Computed values

Mg<sub>2</sub>Rh<sub>3</sub>Al<sub>9</sub> in C2/c, No. 15; DFT-r2SCAN; mean Mg Bader volume: 6.3 Å^3; mean Rh Bader volume: 37.0 Å^3; mean Al Bader volume: 11.1 Å^3
Sc<sub>5</sub>GaSb<sub>3</sub> in Pnma, No. 62; DFT-r2SCAN; mean Sc Bader volume: 12.7 Å^3; mean Ga Bader volume: 29.4 Å^3; mean Sb Bader volume: 37.7 Å^3
Rb4NaCe3S8 in R-3m; r²SCAN+rVV10; mean Rb Bader volume: 28.0 Å^3; mean Na Bader volume: 9.4 Å^3; mean Ce Bader volume: 19.3 Å^3; mean S Bader volume: 34.3 Å^3
C3H5AgOS2 in P21/c; r²SCAN+rVV10; mean Ag Bader volume: 20.3 Å^3; mean H Bader volume: 6.2 Å^3; mean C Bader volume: 8.6 Å^3; mean O Bader volume: 12.8 Å^3; mean S Bader volume: 24.5 Å^3